## GaO3Y [Pm-3m]
vdW-DF-C09 results
hole mass (harmonic mean over directions): 0.768 m_e
shear modulus (Hill average): 109.8 GPa
Young's modulus (Hill average): 277.1 GPa
elastic constant C11: 358.2 GPa
elastic constant C12: 112.0 GPa

## ClCs2I3Zn [Immm]
PET-OMat-S (machine-learned potential) results
shear modulus (Hill average): 4.51 GPa
Young's modulus (Hill average): 11.70 GPa
Poisson's ratio (Hill average): 0.297
longitudinal speed of sound in a polycrystal: 1.947 km/s
transverse speed of sound in a polycrystal: 1.046 km/s
elastic Debye temperature: 99.22 K